DFT results

Compound, Symmetry, System, Functional, Remark, Result
tetragonal PtPb4, P4/nbm, (100) in-plane biaxial strain of -2.25%, SevenNet-0 (machine-learned potential), -, "energy relative to the unstrained cell 5.277 meV/atom; mean in-plane stress, positive in tension -1.295 GPa"
rhombohedral GaAl3O6, R-3, -1.5% axial strain in the [0001] direction, PBEsol, -, "energy relative to the unstrained cell 2.100 meV/atom; uniaxial stress, positive in tension -4.401 GPa"
Ti2S3Se, -, "two-dimensional crystal, +2% uniaxial strain along the shortest lattice vector", LDA, -, "energy relative to the unstrained cell 2.662 meV/atom; uniaxial stress, positive in tension 1.487 N/m"
Cd2HgS3, P3m1, "+2% biaxial strain in the (0001) plane, other dimensions held", PBE, -, "energy relative to the unstrained cell 6.897 meV/atom; mean in-plane stress, positive in tension 2.233 GPa"
monoclinic Fe7Co, P2/m, +1.6% biaxial (100) strain at constant perpendicular cell length, MACE-MPA-0 (machine-learned potential), -, "energy relative to the unstrained cell 9.345 meV/atom; mean in-plane stress, positive in tension 7.657 GPa"
tetragonal Fe5Co4Pt2Ni3, P4mm, "uniaxial strain ∥ [001]: +3%, transverse dimensions constant", EAM (force field), -, "energy relative to the unstrained cell 7.015 meV/atom; uniaxial stress, positive in tension 6.369 GPa"
MoGeSi, I4mm, +4.5% uniaxial strain along [110], PBE, -, "energy relative to the unstrained cell 30.15 meV/atom; uniaxial stress, positive in tension 14.33 GPa"
CuIn5S4Se4, Cmm2, -1.5% uniaxial strain along [010], PBE, -, "energy relative to the unstrained cell 0.953 meV/atom; uniaxial stress, positive in tension -0.695 GPa"
rhombohedral GaAlO3, R3c, (0001) in-plane biaxial strain of +1.5%, PBEsol, -, "energy relative to the unstrained cell 6.138 meV/atom; mean in-plane stress, positive in tension 7.395 GPa"
MoWO6, P4mm, +2.25% biaxial strain in the (001) plane, r2SCAN, doubtful, energy relative to the unstrained cell 18.98 meV/atom
θ-CuGa2, P4/mmm, "+4.5% biaxial strain in the (001) plane, other dimensions held", PET-OMat-S (machine-learned potential), -, "energy relative to the unstrained cell 26.67 meV/atom; mean in-plane stress, positive in tension 5.338 GPa"
rhombohedral HgZnSe2, R3m, (11-20) in-plane biaxial strain of +0.8%, Stillinger-Weber (force field), -, "energy relative to the unstrained cell 0.951 meV/atom; mean in-plane stress, positive in tension 0.753 GPa"
tetragonal ZrCuSi2, P4/nmm, (001) in-plane biaxial strain of -3%, PET-MAD-S 1.6 (machine-learned potential), -, "energy relative to the unstrained cell 21.59 meV/atom; mean in-plane stress, positive in tension -7.894 GPa"
Fe4Co2PtNi, Amm2, -1.2% uniaxial strain along [100], EAM (force field), doubtful: it relaxed to a cell whose proportions differ from the given one's by over 8%, "energy relative to the unstrained cell 0.433 meV/atom; uniaxial stress, positive in tension -1.010 GPa"
LiBaBi, P-62m, +2% uniaxial strain along [0001], SevenNet-0 (machine-learned potential), -, "energy relative to the unstrained cell 1.561 meV/atom; uniaxial stress, positive in tension 0.720 GPa"
orthorhombic Ta2NbSi6, C222, (100) in-plane biaxial strain of +0.8%, PET-OMat-S (machine-learned potential), -, "energy relative to the unstrained cell 2.435 meV/atom; mean in-plane stress, positive in tension 3.252 GPa"
hexagonal CaCo2Zn9, P6/mmm, (0001) in-plane biaxial strain of -2.4%, PBEsol, -, "energy relative to the unstrained cell 7.985 meV/atom; mean in-plane stress, positive in tension -3.301 GPa"
ZnMn2Se4, Fd-3m, -1.5% biaxial strain in the (001) plane, CHGNet 0.3.0 (machine-learned potential), -, "energy relative to the unstrained cell 0.938 meV/atom; mean in-plane stress, positive in tension -0.432 GPa"
L21 NbFe2Al, -, (001) in-plane biaxial strain of -1.5%, PBE, -, "energy relative to the unstrained cell 8.432 meV/atom; mean in-plane stress, positive in tension -6.748 GPa"
GaAlN2, P3m1, "+2% biaxial strain in the (11-20) plane, other dimensions held", PBE+D3, -, "energy relative to the unstrained cell 11.47 meV/atom; mean in-plane stress, positive in tension 8.383 GPa"
hexagonal Ag3Ni2In, P-6m2, (0001) in-plane biaxial strain of -1%, PBEsol, doubtful, energy relative to the unstrained cell 1.990 meV/atom
trigonal WSSe, P-3m1, shear strain of +3% between the [1-100] and [11-20] directions, PET-OMat-S+D3(BJ) (machine-learned potential), -, energy relative to the unstrained cell 4.334 meV/atom; shear stress 2.482 GPa
Li7Mg, P-6m2, "+2.4% biaxial strain in the (0001) plane, other dimensions held", MACE-MPA-0 (machine-learned potential), -, "energy relative to the unstrained cell 2.518 meV/atom; mean in-plane stress, positive in tension 0.815 GPa"
monoclinic Cd4SSe3, Cm, +3% axial strain in the [010] direction, MACE-MPA-0 (machine-learned potential), -, "energy relative to the unstrained cell 2.920 meV/atom; uniaxial stress, positive in tension 1.069 GPa"